DFT results

MgInSn6 [P4/mmm] / DFT (r2SCAN) / elastic shear modulus: 6.4 GPa / Young's modulus (Y): 18.5 GPa / Poisson ratio (ν): 0.44 / crystallographic density D_x: 6.72 g/cm³ / bulk modulus of elasticity: 49.4 GPa / Ranganathan–Ostoja-Starzewski anisotropy index: 3.3
thortveitite-type Cd2As2O7 [C2/m] / hybrid DFT (HSE06) / calculated VBM–CBM gap: 3.7 eV